Calculated properties

We ran r2SCAN+D3(BJ) on the S_O defect in Ca4PtBiO (I4mm) (1 out of 5) and found that its average DOS within approximately ±0.4 eV of the Fermi level is 0.310 states/eV per atom.
When the (101) Fe2Ni3Cu surface (P4/mmm) (thickness t = 12.1 Å) is calculated with HSE06, the calculated E_gap is 0.0 eV.